Simulation summary

compound & system & method & remark & d$_{min}$(Si–Ru), adsorbate Si to surface Ru [angstrom] & d$_{min}$(H–Ru), adsorbate H to surface Ru [angstrom] & d$_{max}$(Cl-Si) within the adsorbate [angstrom] & d$_{max}$(Si-H) within the adsorbate [angstrom] \\
\hline
Ru/Si-terminated CsCl-type RuSi(110) precovered with 7.2 Cl per nm², with SiH$_2$Cl$_2$ adsorbed & 0.97 nm² cell & rev-vdW-DF2 & the layer rearranges into a higher form than its reference, and a lower one may exist & 2.44 & 1.68 & 2.07 & 1.74 \\